Simulation summary

- ZnCdO2 (P-4m2): PBEsol ΔE$_{f}$ -1.2 eV per atom
- Tl$_{2}$Ga$_{2}$SSe$_{3}$ (P3m1, no. 156): PET-OMAD-S+D3(BJ) (machine-learned potential) ΔE$_{f}$ -0.3 eV per atom